Task: estimate the PET-OMat-S (machine-learned potential) result for Cd2SeTe [R-3m].
Answer: E_f -0.37 eV atom⁻¹

In experiments on NNb (phase not stated), the formation enthalpy is -237.7 kJ/mol, or -1.232 eV/atom (298 K).
Task: estimate the LDA result for δ-NNb.
Answer: E_f -1.42 eV atom⁻¹

Q: What does PET-MAD-S 1.6+D3(BJ) (machine-learned potential) give for Se3TeW2 [P-6m2] (ordered P3m1 structure with 15% unlike-atom pairs)?
A: The E_f is -0.47 eV atom⁻¹.

Task: estimate the SevenNet-l3i5 (machine-learned potential) result for BC2Pd2 [I4/mmm].
Answer: E_f 0.78 eV atom⁻¹

Q: What does PBE give for Cu2MgO4Si [P-3m1]?
A: The E_f is -1.30 eV atom⁻¹.

Task: estimate the PBE result for HfN3SiZr [P3m1].
Answer: E_f -1.01 eV atom⁻¹

Q: What does PET-OMat-S (machine-learned potential) give for CdLaLiSb2 [Pmmm]?
A: The E_f is -0.58 eV atom⁻¹.

Task: estimate the PBE result for MoO6W [Pmma].
Answer: E_f -2.06 eV atom⁻¹